First-principles data

compound, measured, functional, calculated electronic band gap [eV]
low cristobalite (silica), SiO2 (phase not stated): band gap = 9.0 eV (indirect), HSE06, 7.34